| Formula | Case | Method | Remark | Core-level In 3d binding-energy shift (relative to its element's mean in the defect-free film, highest of 32 sites where that is In) [eV] | Scatter (1σ) of the core-level In 3d binding-energy shift (over 32 sites where that is In) [eV] | Core-level In 3d binding-energy shift (relative to its element's mean in the defect-free film, mean over the 15 sites where it's bonded to 3 O) [eV] | Core-level In 3d binding-energy shift (relative to its element's mean in the defect-free film, mean over the 15 sites where it's bonded to 4 O) [eV] |
|---|---|---|---|---|---|---|---|
| a-InGaZnO4 (low density, 4.75 g/cc) | metal with a share of the trapped electrons at an O vacancy (charge 0) | HSE06 ΔSCF on r2SCAN geometries | not checked against measurements; a learned potential made the glass; some sites aren't minima in HSE06; some sites include a lasting rearrangement of the glass | 0.29 | 0.37 | -0.20 | -0.36 |